According to SCAN, a slab cut parallel to the (010) plane of Ga$_2$AlNP$_2$ (with a thickness of about 7 Å, orientation given in the ordered crystal's own axes) has an electron affinity of 3.76 eV.

According to DFT-r2SCAN, the (010) surface plane of indium(I) iodide (InI) (space group #63) (slab thickness = 18.6 Å) has an electron affinity of 3.12 eV.

According to rev-vdW-DF2, a neutral native Ge interstitial (Ge$_{\mathrm{i}}$) in Sn$_2$SiGe$_3$ (space group #156) (relative to the pure elements, supercell of 24 atoms) (remark: doubtful: it includes the strain energy of another functional's geometry) has a formation energy of 2.75 eV.

At the WC level, substitutional As on the Te site (As$_{\mathrm{Te}}$) in a sheet of HfSeTe (x_As = 25%) (remark: doubtful) shows a work function of 5.36 eV.

At the DFT-PBE level, the (010) surface plane of aluminum hydride (AlH$_3$) (space group #58) (slab thickness = 3.7 Å) shows an electron affinity of 2.95 eV.

According to rev-vdW-DF2, a sheet of Ge2SSe (space group Pmc21) (2 layers) has a mean distance to the nearest neighbour of 2.480 Å, a height between the outermost atoms of 7.999 Å and a mean spacing of the layers of 5.371 Å.

At the PET-MAD-S 1.6 (machine-learned potential) level, the Ta$_3$Ti (010) surface (space group #65) (slab thickness = 4.7 Å) shows a surface energy of 2.39 J/m2.

At the DFT-PBE level, Ni$_2$Pd$_2$Pt$_2$Si$_3$ (space group #38) shows a density of states within about 0.4 eV of the Fermi level of 0.257 states/eV per atom and an energy of mixing from Pd4Pt2Si3 and Ni4Pt2Si3 in the Amm2 structure of 44.51 meV/atom.

According to MACE-MPA-0+D3(BJ) (machine-learned potential), In$_2$GaSe$_2$S (space group #8) has a formation energy of -0.55 eV/atom.

According to DFT-PBE, Ta3NbBi4 (space group C2) has a density of 13.17 g/cm³, a mean distance to the nearest neighbour of 2.879 Å, a lattice constant a of 5.432 Å, a lattice constant b of 12.57 Å, a lattice constant c of 5.432 Å and a β of the conventional cell of 90.38 °.

According to DFT-PBE, P substituting for S in CdZnSeS (space group Pmm2) (1 in 8) has a lattice constant a of 4.062 Å, a lattice constant b of 4.120 Å, a lattice constant c of 5.895 Å, a mean distance from the doped site to its 4 nearest neighbours of 2.424 Å and a change in volume per atom of -0.004 %.

According to AM05, a neutral Br vacancy in CsLuAsBr (space group P-6m2) (32-atom cell) (remark: doubtful) has a net spin moment of the cell of 0.778 μB and a largest spin moment on one atom of 0.033 μB.

At the PET-OMAD-S (machine-learned potential) level, Zn$_2$Cd$_2$S$_3$Se (space group #8) shows a shear modulus (Hill average) of 22.80 GPa, a Young's modulus (Hill average) of 61.05 GPa, a highest zone-centre vibration of the computed cell of 302.4 cm⁻¹ and an energy of mixing from Zn4S3Se and Cd4S3Se in the Cm structure of 25.01 meV/atom.

At the DFT-PBE level, the TiTaSi$_2$ (11$\bar{2}$0) surface (space group #166) (slab thickness = 5.4 Å) shows a mean distance to the nearest neighbour of 2.505 Å, a distance between the film's outermost nuclei of 4.006 Å and a shortest distance between two atoms of 2.408 Å.

According to DFT (LDA), a 2D slab of BiInSb$_2$Te$_6$ (space group #8) (1-layer-thick film) (remark: doubtful) has an ionization potential of 5.20 eV.

According to DFT (LDA), a neutral Al vacancy in NbRu2Al (space group P4/mmm) (32-atom cell) has a density of states within about 0.4 eV of the Fermi level of 0.335 states/eV per atom.